* rhombohedral TlSbTe₂ (R3̄m, no. 166): r²SCAN computed minimum vertical band gap 0.308 eV
* monoclinic Nb₂TaPO₁₀ (Cm, no. 8), at 8 GPa: PBEsol computed minimum vertical band gap 2.456 eV
* Rb2CuAuCl2Br4 (I4/mmm), at 1.5 GPa: GW (G0W0 from HSE06) (remark: doubtful) computed minimum vertical band gap 1.004 eV
* trigonal Hg₃Cd₃S₄Te₂ (P3m1, no. 156): B3PW91 computed minimum vertical band gap 0.221 eV